Calculated properties

When Ag$_{8}$Pd (P-3m1) is calculated with PBEsol, the E$_{f}$ is -0.01 eV atom⁻¹. We ran r2SCAN on Ag$_{3}$RhSc$_{4}$ (P4/mmm) and found that its E$_{f}$ is -0.47 eV atom⁻¹. When PbPo (Fm-3m) is calculated with r2SCAN, the E$_{f}$ is -0.36 eV atom⁻¹. When F$_{6}$GeNb (Fm-3m) is calculated with SOGGA, the E$_{f}$ is -2.52 eV atom⁻¹.